MACE-MPA-0 (machine-learned potential) predicts that Al$_{3}$B$_{3}$N$_{3}$SbP$_{2}$ (space group P31m) has a formation energy of -0.5 eV/atom.

SCAN+rVV10 predicts that RbCaF3 (space group P4/mbm) (remark: doubtful: it includes the strain energy of another functional's geometry) has a formation energy of -3.8 eV/atom.

OFR2 predicts that plutonium dodecaboride (space group Fm$\bar{3}$m) (remark: doubtful: it includes the strain energy of another functional's geometry) has a formation energy of -0.3 eV/atom.

PBEsol gives YHf$_{4}$Co$_{5}$ (space group P4/mmm) a formation energy of -0.3 eV/atom.

PBEsol gives Fe5Co2 (space group R-3m) a formation energy of 0.0 eV/atom.

r2SCAN predicts that galena (lead sulphide) (space group Fm$\bar{3}$m) has a formation energy of -0.7 eV/atom. In the lab, it shows a formation enthalpy of -98.6 kJ/mol (298 K).

vdW-DF-cx predicts that BaIrO$_{5}$ (space group P$\bar{1}$) (remark: doubtful: it includes the strain energy of another functional's geometry) has a formation energy of -1.5 eV/atom.

r2SCAN gives Tl2CO3 (space group C2/m) a formation energy of -1.2 eV/atom. Measurements on it find a formation enthalpy of -700 kJ/mol (298 K).

PET-OMat-S (machine-learned potential) predicts that Mg$_{2}$LaY$_{2}$ (space group Cmcm) has a formation energy of -0.1 eV/atom.

vdW-DF-cx gives ZrIrAs (space group Imm2) (remark: doubtful: it includes the strain energy of another functional's geometry) a formation energy of -0.8 eV/atom.

rev-vdW-DF2 gives TaNb$_{2}$W$_{3}$Al$_{2}$ (space group C2) (remark: doubtful: it includes the strain energy of another functional's geometry) a formation energy of -0.1 eV/atom.

rVV10 predicts that Mo2W2ReS9Te (space group Cm) has a formation energy of -0.7 eV/atom.

r2SCAN gives Rh$_{2}$As$_{2}$TeSe (space group P2$_{1}$) a formation energy of -0.6 eV/atom.

HSE06 predicts that CsSnFBr$_{2}$ (space group P2$_{1}$/m) has a formation energy of -1.8 eV/atom.

PBEsol gives LaY$_{4}$P$_{5}$ (space group Immm) a formation energy of -1.6 eV/atom.

BEEF-vdW gives RhPd$_{4}$Zn$_{5}$ (space group P4/mmm) (remark: doubtful: it includes the strain energy of another functional's geometry) a formation energy of -0.5 eV/atom.

HSE06 predicts that CsMo$_{3}$S$_{3}$ (space group P6$_{3}$/m) (remark: doubtful: it includes the strain energy of another functional's geometry) has a formation energy of -0.9 eV/atom.

PET-OMAD-S (machine-learned potential) gives Na$_{2}$LiAu$_{3}$C$_{6}$ (space group R32) a formation energy of 0.3 eV/atom.

MACE-MPA-0 (machine-learned potential) predicts that Ti6RhNi5 (space group C2/m) has a formation energy of -0.4 eV/atom.

MACE-MPA-0 (machine-learned potential) gives Sr$_{6}$TeS$_{4}$Se (space group C2/m) a formation energy of -2.0 eV/atom.

HSE06 gives Ni$_{7}$Li$_{4}$Cu (space group Pm) (remark: doubtful: it includes the strain energy of another functional's geometry) a formation energy of 0.0 eV/atom.

HSE06 gives SrCaPt$_{6}$Ga$_{4}$ (space group P6/mmm) a formation energy of -1.0 eV/atom.

HSE06 predicts that Fe$_{2}$CoNi$_{3}$ (space group P$\bar{3}$m1) (remark: doubtful: it includes the strain energy of another functional's geometry) has a formation energy of 0.0 eV/atom.

PET-MAD-S 1.6 (machine-learned potential) gives orthorhombic indium(II) sulfide (space group Pnnm) a formation energy of -0.7 eV/atom. In the lab, it shows a formation enthalpy of -0.7157 eV/atom (298.15 K).

r2SCAN gives Au$_{2}$Cu$_{3}$ (space group I4/mmm) a formation energy of 0.0 eV/atom.

HSE06 predicts that Sr$_{4}$SiGeO$_{8}$ (space group Cmmm) has a formation energy of -2.7 eV/atom.

HSE06 gives GaAl7P4As4 (space group Cm) (remark: doubtful: it includes the strain energy of another functional's geometry) a formation energy of -0.7 eV/atom.

PET-MAD-S 1.6+D3(BJ) (machine-learned potential) predicts that a sheet of Sn$_{2}$Mo$_{2}$S$_{5}$Se$_{3}$ (space group Cm) (1-layer-thick film) has a formation energy of -0.4 eV/atom.

TM gives Cu$_{2}$ZnAl$_{2}$ (space group Pmmn) (remark: doubtful: it includes the strain energy of another functional's geometry) a formation energy of -0.1 eV/atom.

BEEF-vdW gives V$_{2}$Mo$_{5}$ (space group C2/m) (remark: doubtful: it includes the strain energy of another functional's geometry) a formation energy of -0.1 eV/atom.

r2SCAN predicts that Mo$_{3}$Zn$_{2}$N (space group P4$_{1}$32) has a formation energy of -0.2 eV/atom.

MACE-MPA-0 (machine-learned potential) gives InGa$_{2}$AlP$_{4}$ (space group P$\bar{4}$2m) a formation energy of -0.4 eV/atom.